Simulation summary

[r2SCAN+rVV10] AcCuBi2 (space group P4/nmm): free-carrier plasma frequency along the direction where it is highest = 6.01 eV, ratio of the second-smallest to the smallest plasma frequency = 3.1
[r2SCAN+rVV10] Na2TlNb3O9 (space group P3c1): magnetic moment per atom = 0.00 μ_B/atom
[r2SCAN] CsTaWO6 (space group Ima2): V/N = 15.7 Å3/atom
[HSE06] Ag2CuSbS4 (space group Pmn21): calculated minimum direct band gap = 0.82 eV
[a calculation of effective masses (r2SCAN on HSE06's structure, without spin-orbit coupling)] ordered Ba0.5Sr0.5S (space group R-3m): minimum eigenvalue of the hole effective-mass tensor = 0.96 mₑ, largest principal effective mass of holes = 1.04 mₑ, energy separation between the highest and second-highest valence bands at the VBM k-point = 0.02 eV, min[E_CB2(k) − E_CB1(k)] for k near the CBM (r2SCAN) = 2.85 eV, minimum energy spacing between the highest and second-highest valence bands near the band edge = 0.00 eV
[r2SCAN+rVV10] Ra4PtSe3 (space group Pm-3m): density ρ = 7.28 g/cm3, decomposition energy (negative if stable) = 49 meV/atom, cohesive energy = 4.44 eV per atom
[r2SCAN] WMnSb (space group F-43m): formation energy from the elements = 0.26 eV per atom
[r2SCAN] D03 TbMg3 (remark: 4f moments left out): magnetic moment per atom = 0.00 μ_B/atom